{"formula": "trigonal LN", "case": "(112̄0) surface plane, 10.3 Å film", "xc": "HSE06@PBE", "computed bandgap [eV]": 5.1, "experiment": "bulk LiNbO3 (R3c): optical gap = 3.8 eV (single crystal, approximate, absorption edge at 330 nm)"}